At the r²SCAN level, Mn in place of Ru at the RuAl(110) / TiN(111) (N-terminated) coincidence interface (solute coverage 1 atom per 1.64 nm², 13:21 coincidence cell, 11.3° rotation, TiN strained 1.7% and -1.2%) (remark: not checked against measurements; an idealized interface, with no sites tried inside the TiN; the host has moments that may be an artifact) shows an impurity segregation energy to the cleaved TiN face from substitutional solution in bulk RuAl (negative favours segregation) of -0.91 eV.

At the r²SCAN level, Cu substituting for Ru at the coincidence interface of RuAl(110) with Si-terminated 3C-SiC(111) (solute coverage 1 atom per 1.64 nm², 13:20 coincidence cell, 16.1° rotation, SiC strained 0.8% and -1.3%) (remark: not checked against measurements; an idealized interface, with no sites tried inside the SiC; the host has moments that may be an artifact) shows an E_seg,FS (substitutional site in bulk RuAl, solute on the RuAl fracture surface, negative if favourable) of -0.48 eV.